DFT results

Compound & Functional & Remark & Height of In relative to the top atomic plane of the clean surface [Å] & off-site relaxation distance of indium [Å] & Distance between In and the closest Ti atom [Å] & Distance between In and the closest Si atom [Å] & Bader effective charge of In [e] & Maximal displacement magnitude among host atoms [Å] \\
\hline
In_Si defect 5.1 Å beneath the Si/Ti-terminated (0001) surface of Ti5Si3 & rev-vdW-DF2 & run without spin, though it may be magnetic & -5.07 & 0.06 & 2.66 & 2.97 & -1.24 & 0.20 \\